Calculated properties

According to HSE06 on r2SCAN geometries, Ta_Si at the Si core of the Lomer edge dislocation in SiC (silicon carbide) in F4̄3m, cubic (Burgers vector 1/2⟨110⟩, line along ⟨110⟩, glide plane (001), core structure: 5/7 ring, one defect per 12.3 Å of line) (remark: the same calculation in r2SCAN missed its lab check in Si; the crystal between the cell's cores is strongly sheared) has a binding energy to the dislocation (positive if they attract, charge +1) of 1.47 eV.

At the dielectric-dependent r2SCAN hybrid on r2SCAN geometries level, gallium on the silicon site at the undissociated 60° dislocation in Si (silicon) in Fd3̄m, cubic (Burgers vector 1/2⟨110⟩, line along ⟨110⟩, glide plane (111), core structure: glide set, with a 5/7 ring and its core atoms paired along the line, one defect per 15.4 Å of line) (remark: the same calculation in r2SCAN missed its lab check) shows a binding energy to the dislocation (positive if they attract, charge -1) of 0.63 eV.

At the HSE06 on r2SCAN geometries level, substitutional Be on the In site at a perfect screw dislocation in InP (indium(III) phosphide) in F4̄3m, cubic (Burgers vector 1/2⟨110⟩, line along ⟨110⟩, core structure: glide set, reconstructed with a double period, one defect per 16.7 Å of line) (remark: the same calculation in r2SCAN missed its lab check in Si) shows a binding energy to the dislocation (positive if they attract, Fermi level at mid-gap, charge +1 at the core and -1 in the bulk) of 0.83 eV and a binding energy to the dislocation (positive if they attract, charge -1) of 0.22 eV.

At the DFT-r2SCAN level, S_As at the Ga core of the vacancy-type Frank partial in GaAs (gallium(III) arsenide) in F4̄3m, cubic (1/3⟨111⟩ partial dislocation, line along ⟨110⟩, fault in the (111) plane, core configuration of lowest energy found, periodic images of the defect 16.0 Å apart along the line) (remark: this method missed its lab check in Si; includes the potential of a charged line, which depends on the cell) shows a binding energy to the dislocation (positive if they attract, charge +1) of 0.45 eV.